compound, symmetry, functional, mean distance from the Pb site to its 10 nearest neighbours [Å]
Cd2K2PbTe4, "C2/m, #12", DFT-HSE06, 3.506
Au8Pb2Sb, "C2/m, #12", DFT-r2SCAN, 3.082